Calculated properties

formula  space group  system  functional  result  measured
orthorhombic F<sub>3</sub>NbO  Cmcm  -  r2SCAN+rVV10  volumetric mass density 4.30 g/cm³; crystal binding energy relative to isolated atoms 5.75 eV/atom  -
rhombohedral O<sub>12</sub>Sr<sub>7</sub>Ta<sub>2</sub>  R32  -  r2SCAN  volumetric mass density 5.93 g/cm³; E<sub>compound</sub> − E<sub>competing</sub> phases 10 meV/atom; crystal binding energy relative to isolated atoms 6.17 eV/atom  -
tetragonal SbVW  I4/mmm  -  r2SCAN  volumetric mass density 10.08 g/cm³; crystal binding energy relative to isolated atoms 5.10 eV/atom; Fermi-level density of states 0.403 per eV per atom  -
tetragonal CuNi<sub>17</sub>Se<sub>4</sub>Sn<sub>4</sub>  P4mm  -  r2SCAN  volumetric mass density 8.70 g/cm³; E<sub>compound</sub> − E<sub>competing</sub> phases 28 meV/atom; crystal binding energy relative to isolated atoms 4.27 eV/atom; Fermi-level density of states 0.44 per eV per atom  -
tetragonal BIr<sub>4</sub>Zn<sub>4</sub>  I4/mmm  spin-unpolarized  r2SCAN  volumetric mass density 14.31 g/cm³; crystal binding energy relative to isolated atoms 4.67 eV/atom; Fermi-level density of states 0.366 per eV per atom  -
Sr3LaAlNb4SiO14  P21  -  r2SCAN  volumetric mass density 5.42 g/cm³; E<sub>compound</sub> − E<sub>competing</sub> phases 29 meV/atom; crystal binding energy relative to isolated atoms 6.56 eV/atom  -
tetragonal NbSi<sub>2</sub>VZr<sub>2</sub>  P-4m2  -  r2SCAN  volumetric mass density 6.14 g/cm³; E<sub>compound</sub> − E<sub>competing</sub> phases 6 meV/atom; crystal binding energy relative to isolated atoms 6.11 eV/atom; Fermi-level density of states 0.33 per eV per atom  -
rhombohedral As<sub>3</sub>Ba<sub>2</sub>La<sub>2</sub>  R-3m  -  r2SCAN+rVV10  volumetric mass density 4.96 g/cm³; E<sub>compound</sub> − E<sub>competing</sub> phases 56 meV/atom; crystal binding energy relative to isolated atoms 4.64 eV/atom; Fermi-level density of states 0.25 per eV per atom  -
Sc4Te4Se  I4/m  -  r2SCAN  volumetric mass density 5.33 g/cm³; E<sub>compound</sub> − E<sub>competing</sub> phases 55 meV/atom; crystal binding energy relative to isolated atoms 4.57 eV/atom; Fermi-level density of states 0.61 per eV per atom  -
trigonal Ag<sub>15</sub>Br<sub>17</sub>Li<sub>3</sub>Sb  P31m  -  r2SCAN+D4  volumetric mass density 5.13 g/cm³; Fermi-level density of states 0.094 per eV per atom  -
hexagonal BiLu  P6<sub>3</sub>/mmc  -  r2SCAN+rVV10  volumetric mass density 10.63 g/cm³; E<sub>compound</sub> − E<sub>competing</sub> phases 20 meV/atom; crystal binding energy relative to isolated atoms 4.48 eV/atom; Fermi-level density of states 0.12 per eV per atom  -
tetragonal BiNiO<sub>4</sub>  I4<sub>1</sub>md  -  r2SCAN  volumetric mass density 7.89 g/cm³; E<sub>compound</sub> − E<sub>competing</sub> phases 98 meV/atom; crystal binding energy relative to isolated atoms 3.95 eV/atom; Fermi-level density of states 0.01 per eV per atom  -
CuZn19SnGe19N40  P1  -  r2SCAN  volumetric mass density 6.10 g/cm³; E<sub>compound</sub> − E<sub>competing</sub> phases 29 meV/atom; crystal binding energy relative to isolated atoms 4.05 eV/atom  -
hexagonal Mo<sub>3</sub>Rb<sub>2</sub>Sb<sub>3</sub>Se<sub>3</sub>Tc<sub>3</sub>  P-6  -  r2SCAN+rVV10  volumetric mass density 6.32 g/cm³; E<sub>compound</sub> − E<sub>competing</sub> phases 82 meV/atom; crystal binding energy relative to isolated atoms 4.46 eV/atom  -
tetragonal Ba<sub>4</sub>NiO<sub>5</sub>  I4/m  spin-unpolarized  r2SCAN  volumetric mass density 6.20 g/cm³; crystal binding energy relative to isolated atoms 4.83 eV/atom  -
tetragonal Al<sub>2</sub>As<sub>4</sub>CdSn  I-4  -  r2SCAN  volumetric mass density 4.79 g/cm³; E<sub>compound</sub> − E<sub>competing</sub> phases 15 meV/atom; crystal binding energy relative to isolated atoms 3.27 eV/atom  -
cubic CuMgRhSn  F-43m  -  r2SCAN  volumetric mass density 8.19 g/cm³; E<sub>compound</sub> − E<sub>competing</sub> phases 89 meV/atom; crystal binding energy relative to isolated atoms 3.90 eV/atom; Fermi-level density of states 0.39 per eV per atom  -
Ruddlesden-Popper Ba2SnO4  I4/mmm  -  r2SCAN+rVV10  volumetric mass density 6.68 g/cm³; E<sub>compound</sub> − E<sub>competing</sub> phases -29 meV/atom; crystal binding energy relative to isolated atoms 5.46 eV/atom  Ba2SnO4 (I4/mmm): density 6.4 g/cm³ (nanostructure, experimental, nanocrystalline powder, hydrostatic in toluene)
monoclinic GeLiSe<sub>2</sub>  C2/m  -  r2SCAN  volumetric mass density 3.94 g/cm³; E<sub>compound</sub> − E<sub>competing</sub> phases 38 meV/atom; crystal binding energy relative to isolated atoms 3.33 eV/atom  GeLiSe2 (triclinic): density 4.255 g/cm³ (X-ray density)
cristobalite-type NOP  I2<sub>1</sub>2<sub>1</sub>2<sub>1</sub>  -  r2SCAN  volumetric mass density 2.73 g/cm³; E<sub>compound</sub> − E<sub>competing</sub> phases -57 meV/atom; crystal binding energy relative to isolated atoms 4.94 eV/atom  -
hexagonal Co<sub>3</sub>GaHfTa  P6<sub>3</sub>mc  spin-unpolarized  r2SCAN  volumetric mass density 12.56 g/cm³; crystal binding energy relative to isolated atoms 5.46 eV/atom; Fermi-level density of states 0.936 per eV per atom  -
Lu6Ir7Ga16  Fm-3m  -  r2SCAN  volumetric mass density 11.97 g/cm³; crystal binding energy relative to isolated atoms 4.88 eV/atom; Fermi-level density of states 0.22 per eV per atom  -
tetragonal AuTa<sub>2</sub>W  P4/nmm  -  r2SCAN  volumetric mass density 17.95 g/cm³; E<sub>compound</sub> − E<sub>competing</sub> phases 18 meV/atom; crystal binding energy relative to isolated atoms 6.96 eV/atom; Fermi-level density of states 0.52 per eV per atom  -
hexagonal ordered GaW<sub>1.5</sub>Mo<sub>1.5</sub>Te<sub>3</sub>  P-6  -  r2SCAN+rVV10  volumetric mass density 8.54 g/cm³; E<sub>compound</sub> − E<sub>competing</sub> phases 155 meV/atom; crystal binding energy relative to isolated atoms 4.70 eV/atom  -
Fe(NO3)2  P21/c  -  r2SCAN+U+rVV10  volumetric mass density 3.04 g/cm³; E<sub>compound</sub> − E<sub>competing</sub> phases 16 meV/atom  -
Ba6Ti4O13(O2)  P4/nmm  -  r2SCAN+rVV10  volumetric mass density 5.99 g/cm³; E<sub>compound</sub> − E<sub>competing</sub> phases 13 meV/atom; crystal binding energy relative to isolated atoms 6.31 eV/atom  -
hexagonal IrMn<sub>3</sub>  P6<sub>3</sub>/mmc  -  r2SCAN  volumetric mass density 10.49 g/cm³; E<sub>compound</sub> − E<sub>competing</sub> phases 28 meV/atom; crystal binding energy relative to isolated atoms 4.54 eV/atom; Fermi-level density of states 0.51 per eV per atom  IrMn3 (L12 (AuCu3 type), Pm-3m): density 11070 kg/m³
Li2(NH3)2Te  P-3m1  -  vdW-DF3-opt2  volumetric mass density 1.84 g/cm³; E<sub>compound</sub> − E<sub>competing</sub> phases 39 meV/atom  -
triclinic Ge<sub>7</sub>O<sub>16</sub>Pb  P1  -  r2SCAN  volumetric mass density 4.38 g/cm³; E<sub>compound</sub> − E<sub>competing</sub> phases 119 meV/atom; crystal binding energy relative to isolated atoms 4.74 eV/atom  -
2H-CSi  -  -  r2SCAN+rVV10  volumetric mass density 3.23 g/cm³; crystal binding energy relative to isolated atoms 6.58 eV/atom  density 3.2 g/cm³ (2H wurtzite, single crystal, X-ray density, X-ray diffraction); CSi (phase not stated): cohesive energy 6.34 eV per atom
triclinic As<sub>8</sub>Fe<sub>2</sub>NiRh  P-1  -  r2SCAN  volumetric mass density 7.50 g/cm³; E<sub>compound</sub> − E<sub>competing</sub> phases 15 meV/atom; crystal binding energy relative to isolated atoms 3.81 eV/atom; Fermi-level density of states 0.14 per eV per atom  -
NdAlF6  R-3  -  r2SCAN  volumetric mass density 5.44 g/cm³  -